Simulation summary

Sr2MnSnO6 in Fm-3m by r2SCANh => maximum atomic magnetic moment μ_max 2.53 Bohr magnetons, Js 0.00 T, energetic preference for ferromagnetism over the lowest-lying alternative ordering -10 meV per magnetic atom
CeThN2 in R-3m by r2SCAN meta-GGA (remark: the magnetic order is undecided) => maximum atomic magnetic moment μ_max 0.71 Bohr magnetons, Js 0.00 T, unsigned degree of spin polarisation at EF 0.00 %, energetic preference for ferromagnetism over the lowest-lying alternative ordering -4 meV per magnetic atom